gaseous [GaI3]2, name: gallium triiodide dimer / binary-encounter-Bethe (BEB) theory on G0W0 levels//ωB97X-D3(BJ) (remark: not checked against measurements) / total ionization cross section at an incident electron energy of 10 eV: 0.305 Å² / total ionization cross section at an incident electron energy of 12 eV: 4.26 Å² / total ionization cross section at an incident electron energy of 15 eV: 11.7 Å² / total ionization cross section at an incident electron energy of 20 eV: 21.3 Å² / total ionization cross section at an incident electron energy of 30 eV: 32.0 Å² / total ionization cross section at an incident electron energy of 50 eV: 37.9 Å²
amorphous ternary oxide containing indium and zinc in a mole ratio of 1 to 1, O atom (bonded to 2 In and 2 Zn; 2.43 Å from the defect) at an O vacancy (charge +2; the missing O was bonded to 2 In and 2 Zn; nearest metals In at 2.1 Å, In at 2.2 Å, Zn at 2.4 Å, Zn at 2.7 Å and Zn at 3.3 Å) / r2SCAN (remark: not checked against measurements; a learned potential made the glass; without the cell's charged background, about 0.2 eV higher per unit of positive charge; with the core hole its sign may differ) / initial-state contribution to the O 1s binding energy shift from the average over O atoms in the defect-free film: 0.40 eV / ΔE$_{B}$(O 1s, initial state) with respect to the same site in the defect-free cell: 0.42 eV
HCOOH* decomposition into HCO* and OH* on the Ru(0001) surface carrying 2.5 acac groups per nm², 1.59 nm² cell, acac: acetylacetonate / harmonic transition-state theory on r2SCAN+rVV10//rev-vdW-DF2 (remark: the same calculation in rev-vdW-DF2 missed its lab check on clean surfaces' barriers; an adsorbed state may be short-lived) / log10 of the reverse rate constant in s⁻¹ at 300 °C, per site at unit coverages: 2.2
diamond (C), $\mathrm{B_{C}}$–$\mathrm{B_{C}}$ center, charge -1, spin 1/2, about D3d symmetry, nucleus: C with 4 C at 1.53 to 1.55 Å, 2.44 Å from the atom with the most spin, mean of 6 alike / HSE06 / ¹³C Fermi contact term a: 18.8 MHz / anisotropic ¹³C HFC A$_{aniso}$ (A∥ = A$_{iso}$ + 2A_aniso): 3.86 MHz / local spin population from Voronoi analysis: 0.028 electrons / s-projected spin magnetization within the atom's PAW sphere: 0.003 electrons / PAW-sphere p spin population of the atom: 0.019 electrons